First-principles data

* amorphous In-Zn oxide (In:Zn = 1:2), O atom (bonded to 1 In and 3 Zn; 3.74 Å from the defect) at interstitial H (charge -1; as a hydroxyl; nearest metals Zn at 2.5 Å, Zn at 2.5 Å, Zn at 2.6 Å, Zn at 2.6 Å and In at 2.7 Å): r2SCAN (remark: such values missed their lab check; a learned potential made the glass; it may ionize in a larger cell; metals trap two of the electrons, and in HSE06 such forms are almost never as stable as charge +1) electric quadrupole coupling constant C_Q of the O-17 nucleus -3.39 MHz, electric field gradient asymmetry parameter 0.14
* InGaZnO₄ (amorphous, quench rate = 270 K/ps), O atom (bonded to 2 In and 2 Ga; 2.46 Å from the defect) at an O vacancy holding two H (charge 0; as two H on metals; the missing O was bonded to 2 In and 1 Ga; nearest metals Ga at 1.8 Å, In at 2.3 Å, Zn at 2.8 Å, In at 2.9 Å and Zn at 3.5 Å): HSE06 on r²SCAN geometries (remark: such values missed their lab check; a learned potential made the glass; includes a lasting rearrangement of the glass) electric quadrupole coupling constant C_Q of the O-17 nucleus 3.97 MHz
* amorphous In-Ga-Zn oxide (In:Ga:Zn = 3:1:1), O atom (bonded to 3 In and 1 Ga at 1.90 to 2.36 Å), defect-free, quenched sample 4: r2SCAN (remark: such values missed their lab check; a learned potential made the glass) electric quadrupole coupling constant C_Q of the O-17 nucleus -2.10 MHz, electric field gradient asymmetry parameter 0.69
* In-Ga-Zn oxide (amorphous, 5:1:6 metal atomic ratio), O atom (bonded to 2 In and 1 Ga; 2.72 Å from the defect) at interstitial H (charge -1; as H on metal; nearest metals Zn at 1.9 Å, In at 2.0 Å, In at 2.2 Å, Zn at 3.2 Å and Ga at 3.3 Å): LAK on r²SCAN geometries (remark: such values missed their lab check; a learned potential made the glass; usually not the lowest form at this charge) electric quadrupole coupling constant C_Q of the O-17 nucleus 4.80 MHz